Calculated properties

1. NbAs (I41md), (100) surface, 6.9 Å film: DFT (PBE) mean distance to the nearest neighbour 2.564 Å, distance between the film's outermost nuclei 5.628 Å, shortest distance between two atoms 2.482 Å
2. (001) anticotunnite sodium monosulfide surface, 8.3 Å thick: DFT (PBEsol) mean distance to the nearest neighbour 2.683 Å, distance between the film's outermost nuclei 6.657 Å, shortest distance between two atoms 2.644 Å
3. (11-20) PdAuAl4 surface (R-3m), 8.5 Å thick: DFT (PBE) mean distance to the nearest neighbour 2.541 Å, distance between the film's outermost nuclei 6.256 Å, shortest distance between two atoms 2.519 Å
4. (100) Si2CN4 surface (Aea2), 11.0 Å thick: DFT (PBEsol) mean distance to the nearest neighbour 1.483 Å, distance between the film's outermost nuclei 9.513 Å, shortest distance between two atoms 1.199 Å
5. (001) Zr2N surface (P42/mnm), 8.2 Å thick: DFT (PBEsol) mean distance to the nearest neighbour 2.160 Å, distance between the film's outermost nuclei 6.335 Å, shortest distance between two atoms 2.072 Å
6. (100) Ga3As2Sb surface (C2), 12.4 Å thick: DFT (PBEsol) mean distance to the nearest neighbour 2.475 Å, distance between the film's outermost nuclei 11.04 Å, shortest distance between two atoms 2.417 Å
7. (110) HfTiGe2Si2 surface (F222), 6.5 Å thick: DFT (PBE) mean distance to the nearest neighbour 2.527 Å, distance between the film's outermost nuclei 6.185 Å, shortest distance between two atoms 2.443 Å
8. (001) B1 silver monochloride surface, 13.6 Å thick: r2SCAN meta-GGA mean distance to the nearest neighbour 2.748 Å, distance between the film's outermost nuclei 11.26 Å, shortest distance between two atoms 2.716 Å
9. (110) beta-YPS surface, 10.7 Å thick: DFT (PBEsol) mean distance to the nearest neighbour 1.738 Å, distance between the film's outermost nuclei 9.627 Å, shortest distance between two atoms 1.620 Å
10. MnSb (P63/mmc), (11-20) surface, 4.0 Å film: DFT (PBEsol) mean distance to the nearest neighbour 2.600 Å, distance between the film's outermost nuclei 2.770 Å, shortest distance between two atoms 2.600 Å
11. (11-20) indium mononitride surface, 5.4 Å thick: DFT (PBE) mean distance to the nearest neighbour 2.115 Å, distance between the film's outermost nuclei 3.681 Å, shortest distance between two atoms 2.087 Å
12. CeNi2Ge2 (I4/mmm), (100) surface, 4.1 Å film: DFT (PBEsol) mean distance to the nearest neighbour 2.381 Å, distance between the film's outermost nuclei 2.662 Å, shortest distance between two atoms 2.324 Å